First-principles data

At the LAK on r2SCAN geometries level, an In atom (neighbours O at 2.07, 2.12, 2.18 and 2.34 Å; nearest metal Ga at 3.28 Å; 2.12 Å from the defect) with the most spin in its sphere at an O vacancy holding one H (charge 0; as H on metal; the missing O was bonded to 4 In; nearest metals In at 2.1 Å, In at 2.2 Å, In at 2.6 Å, In at 2.7 Å and Ga at 3.6 Å) in a-InGaZnO4 (low density, 5.53 g/cc) (remark: not checked against measurements; a learned potential made the glass; the isotropic part lacks core polarization; this form is never the stable one in HSE06) shows an isotropic ¹¹⁵In hyperfine coupling of 2664 MHz, a principal ¹¹⁵In hyperfine value (smallest in size) of 2570 MHz, a principal ¹¹⁵In hyperfine value (middle in size) of 2574 MHz and a principal ¹¹⁵In hyperfine value (largest in size) of 2847 MHz.
At the r2SCAN meta-GGA level, an In atom (neighbours O at 2.06, 2.10, 2.11, 2.17 and 2.17 Å; nearest metal Zn at 3.07 Å; 4.1 Å from the defect) at an O vacancy (charge +1; the missing O was bonded to 3 In and 1 Zn; nearest metals In at 2.0 Å, Zn at 2.0 Å, In at 2.4 Å, In at 2.8 Å and Zn at 3.7 Å) in amorphous In-Ga-Zn oxide (In:Ga:Zn = 1:1:2) (remark: not checked against measurements; a learned potential made the glass; this method's Ga and In couplings were 30 to 70% too small in two measured radicals; the isotropic part lacks core polarization; this form is never the stable one in HSE06) shows an isotropic ¹¹⁵In hyperfine coupling of 170 MHz, a principal ¹¹⁵In hyperfine value (smallest in size) of 166 MHz, a principal ¹¹⁵In hyperfine value (middle in size) of 167 MHz and a principal ¹¹⁵In hyperfine value (largest in size) of 177 MHz.